Computed values

At the PET-OMat-S (machine-learned potential) level, Co$_{2}$Fe$_{7}$ (space group P$\bar{3}$m1) shows a volume of 11.5 Å³/atom.